* ScZrSnN (P-6m2): r²SCAN density of states within about 0.2 eV of the Fermi energy 0.340 states/eV per atom
* Li1 Nb1 Pt2 (P4/mmm): PET-OMAD-S (machine-learned potential) (remark: without LO-TO splitting) maximum zone-center phonon frequency (no LO-TO splitting) 450 1/cm